Simulation summary

interstitial H near the interface of amorphous SiO2 on amorphous InGaZnO4 (model 2), 0.4 Å into the amorphous SiO2 from interface 2, bonded to 1 O at charge +1, bonded to 1 Zn at charge -1
functional: DFT-r2SCAN
remark: one site in one model; a metastable level in HSE06; the H stays a proton, with its electrons on the stack's own atoms; its depth differs with its charge; the same calculation in HSE06 missed its lab check
ε(0/-1) − E_VBM, a-InGaZnO4: 1.30 eV